Simulation summary

formula & symmetry & case & method & remark & result \\
\hline
ordered In0.25Al0.75As & P-43m & Sc_Al center, alloy with an ordered atomic arrangement & r2SCAN & - & scandium Bader net charge at a total defect charge of 0 1.70 e \\
fivefold-coordinated site on ScF3(100) & - & top Sc atom (originally bonded to 5 F) carrying 1 acnac (the surface has 1 F fewer; acnac = 4-iminopent-2-en-2-olate), surface unit cell of 1.62 nm² & r²SCAN+rVV10 & includes a rearrangement of the surface & Sc Bader charge 2.26 e; Q_Bader(ligands, total) -0.59 e; Δz(Sc), outward positive -0.05 angstrom; shortest bond distance from the Sc atom to the surface 1.98 angstrom; number of unbroken bonds between the Sc atom and the surface 5 \\
ordered Hf0.5Zr0.5O2 & P-1 & Sc_Zr center, alloy with an ordered atomic arrangement & r2SCAN & - & scandium Bader net charge at a total defect charge of +1 2.12 e; scandium Bader net charge at a total defect charge of -1 2.13 e \\